Formula & Space group & System & Functional & Strain energy per atom [meV atom⁻¹] & Half-trace of the in-plane stress tensor (compression negative) [GPa] \\
\hline
Ge3Si & R3m & -1% biaxial strain in the (0001) plane & AM05 & 2.535 & -1.849 \\